First-principles data

We ran r2SCAN meta-GGA on Pd_C in molybdenum hemicarbide [Pbcn] (remark: not checked against measurements) and found that its Pd impurity formation energy, referenced to bulk Pd and diamond is 5.42 eV. When an interstitial Ta in fluorinated silica glass (SiOF) containing 7% F (q = 0, ensemble mean over amorphous models, lowest-energy site in each) is calculated with DD-PBE0 on r²SCAN geometries (remark: not checked against measurements; the glass is a bond-switching model), the solution energy relative to an isolated Ta atom is -3.25 eV. We ran r2SCAN meta-GGA on a single In impurity atom in densified SiO2 glass (q = +1, midgap Fermi level, mean over the most stable site in each supercell) (remark: not checked against measurements; the glass is a bond-switching model) and found that its solution energy relative to bulk In is 0.53 eV and its solution energy relative to an isolated In atom is -1.87 eV. When Hf on Zr's site in ZrSi2 [Cmcm] (rich limits set by the pure elements or spontaneous vacancies, ignoring other compounds) is calculated with r2SCAN meta-GGA (remark: not checked against measurements), the defect formation energy of dissolved Hf, Zr-rich chemical potentials, bulk Hf reference is -0.10 eV and the defect formation energy of dissolved Hf, Si-rich chemical potentials, bulk Hf reference is -1.69 eV. When the bound B–vacancy pair, with the vacancy on the P site, in molybdenum monophosphide [P-6m2] (relative to the defect-free crystal, B adjacent to 6 Mo, B2H6 as B source and H2 as by-product, pure P as reservoir for the removed P) is calculated with PBEsol on rescaled r²SCAN geometries (remark: not checked against measurements), the E_sol (no ZPE) is 1.27 eV and the zero-point-corrected dissolution energy (zero-point term from r²SCAN) is 0.92 eV. When I_i in nickel monosilicide [Pnma] (minimum-energy configuration, I uptake from I2 gas) is calculated with PBEsol on rescaled r²SCAN geometries (remark: not checked against measurements; the lowest interstitial has a host atom off its site, which may take a high barrier to reach; the small cell strains the interstitial, raising its energy), the E_sol (no ZPE) is 6.23 eV and the zero-point-corrected dissolution energy (zero-point term from r²SCAN) is 6.25 eV. When one HF molecule in amorphous SiO_x (x = 1.5) in a supercell of composition Si44O66 (site of lowest insertion energy in one supercell, nearest atom of the unperturbed glass 2.51 Å from its center, tightest contact H–O 1.59 Å) is calculated with PBE0-D3(BJ) on r²SCAN+rVV10 geometries (remark: not checked against measurements; the glass is a bond-switching model), the solution energy (relative to the free gas, negative if bound) is -0.44 eV. When an Rh atom inserted into amorphous Zn2SiO4 (q = 0, ensemble mean over amorphous models, lowest-energy site in each) is calculated with PBEsol on r²SCAN geometries (remark: not checked against measurements; a learned potential made the glass; the glass settled further in some cells), the solution energy relative to bulk Rh is 2.94 eV and the solution energy relative to an isolated Rh atom is -3.73 eV. We ran r²SCAN+rVV10 on one triplet O2 molecule in amorphous Nb2O5 (at one cell's lowest site, centred 2.87 Å from the nearest atom of the undisturbed glass, closest contact O to O 2.92 Å) (remark: not checked against measurements; a learned potential made the glass; the search can miss sites where the gas takes an electron or reacts) and found that its solution energy (relative to the free gas, negative if bound) is -0.31 eV and its ΔZPE of dissolution is 0.03 eV. We ran r2SCAN meta-GGA on Ga_Nb in Nb4N3 [I4/mmm] (most stable of the symmetry-inequivalent sites) (remark: not checked against measurements) and found that its dissolution energy of Ga with elemental bulk Ga and Nb as reference states is 2.69 eV. When an Al atom inserted into amorphous GeSe (q = +1, midgap Fermi level, mean over the most stable site in each supercell) is calculated with r²SCAN+rVV10 on r²SCAN geometries (remark: not checked against measurements; a learned potential made the glass), the solution energy relative to bulk Al is -1.14 eV and the solution energy relative to an isolated Al atom is -4.88 eV. When interstitial O in TiTaN2 [I41/amd] (most stable site, O next to 2 Ti and 2 Ta and 4 N, O taken from H2O with release of H2) is calculated with r2SCAN meta-GGA (remark: not checked against measurements; the real crystal is probably full of vacancies, unlike this ideal one), the E_sol (no ZPE) is 3.22 eV and the dissolution energy including zero-point vibrational energy is 3.04 eV. We ran r²SCAN+rVV10 on rescaled r²SCAN geometries on Cl trapped at a vacancy of Si in IrSi [Pnma] (Cl next to 6 Ir and 2 Si, including the vacancy's formation, Cl taken from HCl with release of H2, removed Si referred to the pure element) (remark: not checked against measurements) and found that its E_sol (no ZPE) is 4.61 eV and its zero-point-corrected dissolution energy (zero-point term from r²SCAN) is 4.60 eV. When one N2 molecule in amorphous phase of Ga2O3 (site of lowest insertion energy in one supercell, nearest atom of the unperturbed glass 2.19 Å from its center, tightest contact N–O 2.51 Å) is calculated with r²SCAN on r²SCAN+rVV10 geometries (remark: not checked against measurements; a learned potential made the glass; bonds of the glass change), the solution energy (relative to the free gas, negative if bound) is 1.33 eV. We ran optB86b-vdW on r²SCAN geometries on Be_Si in titanium disilicide [Cmcm] (most favorable crystallographically distinct site, rich conditions limited only by the pure elements or spontaneous vacancies, no other intermetallics or compounds included) (remark: not checked against measurements) and found that its defect formation energy of dissolved Be, Ti-rich chemical potentials, bulk Be reference is -0.85 eV and its defect formation energy of dissolved Be, Si-rich chemical potentials, bulk Be reference is -0.01 eV. When Si_Al in gold dialuminide [Fm-3m] (chemical-potential range limited by precipitation of the pure elements or by vacancies forming spontaneously, without other compounds as competing phases) is calculated with PBEsol on r²SCAN geometries (remark: not checked against measurements), the defect formation energy of dissolved Si, Au-rich chemical potentials, bulk Si reference is 0.07 eV and the defect formation energy of dissolved Si, Al-rich chemical potentials, bulk Si reference is 0.75 eV. When interstitial In in a-SiOₓ with stoichiometry parameter x = 1.75 (q = +1, midgap Fermi level, mean over the most stable site in each supercell) is calculated with r²SCAN+rVV10 on r²SCAN geometries (remark: not checked against measurements; the glass is a bond-switching model), the solution energy relative to bulk In is 1.03 eV and the solution energy relative to an isolated In atom is -1.62 eV. We ran r2SCAN meta-GGA on Cd_Ru in ruthenium monosilicide [Pm-3m] (remark: not checked against measurements; may not be converged with the cell's size) and found that its dissolution energy of Cd with elemental bulk Cd and Ru as reference states is 5.13 eV. When Au_Si in niobium disilicide [P6_222] (chemical-potential range limited by precipitation of the pure elements or by vacancies forming spontaneously, without other compounds as competing phases) is calculated with r2SCAN meta-GGA (remark: not checked against measurements), the defect formation energy of dissolved Au, Nb-rich chemical potentials, bulk Au reference is 0.95 eV and the defect formation energy of dissolved Au, Si-rich chemical potentials, bulk Au reference is 1.75 eV. We ran RPBE on r²SCAN geometries on Zn_i in tantalum(III) nitride [P-6m2] (remark: not checked against measurements) and found that its solution energy of Zn relative to bulk Zn is 9.53 eV. We ran r2SCAN meta-GGA on the bound P–vacancy pair, with the vacancy on the Ta site, in tantalum heminitride [P-31m] (V_Ta-trapped P, 5 Ta/1 N coordination, host N relaxed away from lattice sites, V_Ta formation counted, P delivered by PH3 with H2 evolved, pure Ta reference) (remark: not checked against measurements) and found that its E_sol (no ZPE) is 2.41 eV and its dissolution energy including zero-point vibrational energy is 2.24 eV. We ran DD-PBE0 on r²SCAN geometries on an extra Ir atom in amorphous Y2Si2O7 (charge +3, Fermi level at mid-gap, mean over cells' lowest sites) (remark: not checked against measurements; a learned potential made the glass; the glass settled further in some cells) and found that its solution energy relative to an isolated Ir atom is -2.78 eV. We ran r2SCAN meta-GGA on Bi_B in niobium diboride [P6/mmm] (remark: not checked against measurements; the ideal crystal is unstable in this method) and found that its dissolution energy of Bi with elemental bulk Bi and B as reference states is 12.16 eV. When interstitial Ga in ZrB2 [P6/mmm] is calculated with optB86b-vdW on r²SCAN geometries (remark: not checked against measurements; may not be converged with the cell's size; it pushes an atom of B off its site), the solution energy of Ga relative to bulk Ga is 7.82 eV. We ran r2SCAN meta-GGA on Sn_Nb in niobium(IV) carbide [Fm-3m] (chemical-potential range limited by precipitation of the pure elements or by vacancies forming spontaneously, without other compounds as competing phases) (remark: not checked against measurements) and found that its defect formation energy of dissolved Sn, Nb-rich chemical potentials, bulk Sn reference is 4.09 eV and its defect formation energy of dissolved Sn, C-rich chemical potentials, bulk Sn reference is 4.02 eV. We ran PBEsol on r²SCAN geometries on an Rh atom inserted into amorphous Na2Si2O5 (q = +1, midgap Fermi level, mean over the most stable site in each supercell) (remark: not checked against measurements; a learned potential made the glass) and found that its solution energy relative to bulk Rh is 2.70 eV and its solution energy relative to an isolated Rh atom is -3.97 eV. We ran r2SCAN meta-GGA on the bound B–vacancy pair, with the vacancy on the N site, in Ta4N5 [I4/m] (lowest-energy N site, B with 5 Ta neighbours, incl. vacancy formation energy, B from B2H6 with H2 as by-product, μ(N) from elemental N) (remark: not checked against measurements) and found that its E_sol (no ZPE) is 2.07 eV and its dissolution energy including zero-point vibrational energy is 1.76 eV. We ran RPBE on r²SCAN geometries on Sb_Pt in platinum dialuminide [Fm-3m] (remark: not checked against measurements) and found that its dissolution energy of Sb with elemental bulk Sb and Pt as reference states is 2.45 eV. We ran r²SCAN+rVV10 on r²SCAN geometries on a-SiO2 (1 OH : 6 Si) with a single Ge interstitial (q = 0, ensemble mean over amorphous models, lowest-energy site in each) (remark: not checked against measurements; the glass is a bond-switching model) and found that its solution energy relative to bulk Ge is 0.98 eV and its solution energy relative to an isolated Ge atom is -3.07 eV. When Ge on V's site in V2AlC [P63/mmc] is calculated with optB86b-vdW on r²SCAN geometries (remark: not checked against measurements), the dissolution energy of Ge with elemental bulk Ge and V as reference states is 3.89 eV. We ran HSE06 on r²SCAN geometries on an interstitial Ge impurity in a-Si:H with hydrogen concentration of 10 at.% (q = 0, ensemble mean over amorphous models, lowest-energy site in each) (remark: not checked against measurements; a learned potential made the glass) and found that its solution energy relative to an isolated Ge atom is -4.01 eV. We ran r2SCAN meta-GGA on Ir_Ru in Al3Ru2 [I4/mmm] (chemical-potential range limited by precipitation of the pure elements or by vacancies forming spontaneously, without other compounds as competing phases) (remark: not checked against measurements) and found that its defect formation energy of dissolved Ir, Ru-rich chemical potentials, bulk Ir reference is -0.75 eV and its defect formation energy of dissolved Ir, Al-rich chemical potentials, bulk Ir reference is -2.67 eV.